According to r2SCAN meta-GGA, Ca2Ir4Ga3Ge in P-4m2, tetragonal has a density of states at the Fermi energy of 0.39 per eV per atom. According to r2SCAN+rVV10, PbAc2I2 in R-3m, rhombohedral has a splitting of the top two valence bands of 0.00 eV. According to r2SCAN meta-GGA, Ag2PdSn in F-43m has a number of electrons in occupied 4d states per Ag atom of 9.8, a centre of gravity of the occupied Ag 4d states with respect to the Fermi energy of -5.14 eV, a number of electrons in occupied 4d states per Pd atom of 9.5, a centre of gravity of the occupied Pd 4d states with respect to the Fermi energy of -2.90 eV, a number of electrons in occupied 5s states per Sn atom of 1.5 and a centre of gravity of the occupied Sn 5s states with respect to the Fermi energy of -7.93 eV. At the r2SCAN meta-GGA level, KAgHfSeS2 in P21/m shows an occupied Se 4p band centre relative to the VBM of -2.68 eV, a number of electrons in occupied 3p states per S atom of 4.8 and an occupied S 3p band centre relative to the VBM of -3.39 eV. At the r2SCAN meta-GGA level, SmCoGe in Pnma, orthorhombic shows a zz component of the Co electric-field-gradient tensor in its principal axis system of 4.37 ×10²¹ V/m², a η_Q(Co) of 0.45, a magnitude of C_Q(Co) of 44.4 MHz, a highest nuclear quadrupole resonance frequency of cobalt of 9.31 MHz, a zz component of the Ge electric-field-gradient tensor in its principal axis system of 2.82 ×10²¹ V/m² and a η_Q(Ge) of 0.53. According to r2SCAN meta-GGA, MoPd2Ag in P4/mmm, tetragonal has a Mo 4d contribution to N(E_F) in states per eV per Mo atom of 1.12, a Pd 4d contribution to N(E_F) in states per eV per Pd atom of 0.29 and an Ag 4d contribution to N(E_F) in states per eV per Ag atom of 0.065. At the r2SCAN meta-GGA level, MgZnGe in P4/nmm, tetragonal shows a spectral reflectance R(λ) at 450 nm of 66 %, a spectral reflectance R(λ) at 550 nm of 55 %, a spectral reflectance R(λ) at 633 nm of 48 % and a spectral reflectance R(λ) at 650 nm of 46 %. At the r2SCAN meta-GGA level, Nb-1212 (Sr2GdCu2NbO8) in I4/mcm, tetragonal shows a distance to the convex hull of 2 meV per atom, an atomization energy per atom of 5.79 eV/atom and a density of 6.52 g/cm^3. At the r2SCAN meta-GGA level, β-HfMo2O8 in C2/c, monoclinic shows an elastic constant C11 of 204 GPa, an elastic constant C12 of 106 GPa, an elastic constant C13 of 95.8 GPa, an elastic constant C22 of 124 GPa, an elastic constant C23 of 54.5 GPa and an elastic constant C33 of 204 GPa. According to r2SCAN+rVV10, SrSb2Te4 in Cmcm, orthorhombic has a distance to the convex hull of 84 meV per atom, an atomization energy per atom of 3.10 eV/atom, a density of 5.86 g/cm^3 and an E_form (SOC) of -0.580 eV/atom. According to r2SCAN meta-GGA, Y3Mg2Au3Cd in Amm2 has a spectral reflectance R(λ) at 450 nm of 55 %, a spectral reflectance R(λ) at 550 nm of 62 %, a spectral reflectance R(λ) at 633 nm of 61 % and a spectral reflectance R(λ) at 650 nm of 59 %. At the r2SCAN meta-GGA level, LiTlSrF6 in P312, trigonal shows a zz component of the Li electric-field-gradient tensor in its principal axis system of -0.062 ×10²¹ V/m², a η_Q(Li) of 0.00, a magnitude of C_Q(Li) of 0.060 MHz, a highest nuclear quadrupole resonance frequency of lithium of 0.030 MHz, a zz component of the Tl electric-field-gradient tensor in its principal axis system of 7.04 ×10²¹ V/m² and a η_Q(Tl) of 0.00.